DFT results

Within PET-OMat-S (machine-learned potential), InAuAs2 (indium gold arsenide) (P2/m, monoclinic) (remark: without LO-TO splitting) is found to have a highest phonon wavenumber at q = 0 (without LO–TO splitting) of 220 cm-1.
Within r2SCAN+SOC, BeCdPb2Bi4 intermetallic (I-4, tetragonal) is found to have a calculated band-gap energy of 0.00 eV.
Within DFT-PBEsol, Bi1 K1 Se1 Te1 (R3m, rhombohedral) is found to have a heat of formation of -0.69 eV/atom.
wurtzite AlN (P63mc) was studied in MS1, where its calculated band-gap energy equals 4.81 eV. In the lab, it shows a band gap of 6.3 eV (direct).
Ge3 Si1 (P-4m2, tetragonal) (at p = 4 GPa) was studied in DFT-PBEsol, where its lowest optical phonon frequency at Γ (imaginary shown as negative) equals 70.93 cm-1.
Within DFT-HSE06, SrAl2HfO6 (strontium aluminum hafnium oxide) (R3, rhombohedral) is found to have a calculated band-gap energy of 6.49 eV.
Within LAK, Ca2CuIn intermetallic (P4/mmm, tetragonal) (remark: doubtful) is found to have an average Fermi velocity of 5.186 10⁵ m/s.
CaScAu2Ga2 intermetallic (P-3m1, trigonal) (at p = 4 GPa) was studied in PET-OMAD-S (machine-learned potential), where its lowest optical phonon frequency at Γ (imaginary shown as negative) equals 69.93 cm-1.
Within DFT-PBEsol, LaGaSe2 (Pmn21) is found to have a B0 of 63 GPa.
Within HISS, TaIr intermetallic (I41/amd, tetragonal) is found to have a calculated band-gap energy of 0.00 eV.
K2 Na1 O4 Sb1 (I-4, tetragonal) was studied in DFT-r2SCAN (remark: without LO-TO splitting), where its highest phonon wavenumber at q = 0 (without LO–TO splitting) equals 721 cm-1.
Ba2ScRuO6 (barium scandium ruthenium oxide) (R-3m, rhombohedral) (in the unit cell of Ba2LaRuO6) was studied in DFT-PBEsol, where its lowest optical phonon frequency at Γ (imaginary shown as negative) equals -142.5 cm-1.
Within DFT-PBEsol, Mg1 S1 Se1 Zn1 (Pmm2, orthorhombic) (+1% (001) biaxial strain) is found to have a strain-induced change in total energy of 0.714 meV per atom and a half-trace of the in-plane stress tensor (compression negative) of 0.616 GPa.
Ba3MgO (Pm-3m) (+2% biaxial strain in the (001) plane) was studied in SevenNet-0 (machine-learned potential) (remark: without LO-TO splitting), where its highest phonon wavenumber at q = 0 (without LO–TO splitting) equals 172 cm-1.
Within DFT-r2SCAN, As1 Ba1 O3 (Fm-3m, cubic) is found to have a heat of formation of -2.01 eV/atom.
Within DFT-PBEsol, CaB2SiS6 (P1) is found to have an average electron effective mass of 0.45 m₀.